Calculated properties

Y3Ta6ON11 (Cm, monoclinic), far pair; r2SCAN+rVV10+SOC; density of states within about 0.4 eV of the Fermi energy 0.211 states/eV per atom
Sn2HfF8, neutral F vacancy (site 3 of 3) in a sheet, 33-atom cell; hybrid DFT (HSE06); calculated largest gap near EF 2.681 eV; calculated energy separation between the highest filled and lowest empty states 1.757 eV; net μ_spin per cell 1 μ_B; maximum site-projected spin moment 0.132 μ_B
Y2Pd3RhGe4 (C222, orthorhombic), gold replacing palladium (Au_{Pd}) (4-fold site), 1 in 9; rev-vdW-DF2; density of states within about 0.4 eV of the Fermi energy 0.511 states/eV per atom
rubidium copper trifluoride, thin (100)-oriented layer, about 12 Å thick, with H for the outermost F; DFT-PBEsol (remark: doubtful); spin polarization ratio near the Fermi energy 2.96 %; maximum site-projected spin moment 0.486 μ_B
Ca8Y(001) slab (I4/mmm, tetragonal), 10.9 Å film; DFT (r2SCAN); calculated band gap 0.0 eV
Ti5MoZn4(110) slab (P4/mmm, tetragonal), 6.7 Å film; hybrid DFT (HSE06) (remark: doubtful: it includes the strain energy of another functional's geometry); surface energy σ 2.1 J m⁻²
La2Au7Al3 (P2/m, monoclinic), neutral boron interstitial (B_{i}), 24-atom cell; DFT (r2SCAN); displacement d_max of the most displaced host atom 0.949 angstrom
Ba2AuSe(100) slab (Cmcm, orthorhombic), 11.3 Å film; DFT-PBEsol; surface energy σ 0.6 J m⁻²
TaIrCu4 (F-43m); DFT (r2SCAN); density of states within about 0.4 eV of the Fermi energy 0.319 states/eV per atom
BaCaScTaO6 (F-43m); DFT (LDA); V/N 13 Å³/atom
BaAg2SnTe2SSe (P1, triclinic); DFT (r2SCAN) (remark: doubtful: the cell and its end members may not have kept one structure); alloy formation enthalpy from the P1 parent compounds BaAg2SnS3Se and BaAg2SnTe3Se 12.49 meV per atom
HfWO5 (Cc, monoclinic), niobium replacing tungsten (Nb_{W}), 1 in 4; DFT-PBEsol; substitution energy -0.1 eV